Simulation summary

Formula; Space group; System; Functional; Mass per unit volume [g/cm3]; avg. NN distance rNN [Å]; Minimum first-shell distance around Ge [Å]; Maximum first-shell Ge–neighbour separation r_max [Å]; Strain averaged over the two transverse directions [%]
Heusler LiPd2Ge; Fm-3m; -3% uniaxial strain along [001]; GGA-PBEsol; 9.048; 2.594; 2.594; 2.594; 1.526